Computed values

Formula & Space group & Theory & Debye temperature from elastic constants [K] \\
\hline
orthorhombic AlBAsSb & Pmm2 & PET-OMat-S (machine-learned potential) & 360.0 \\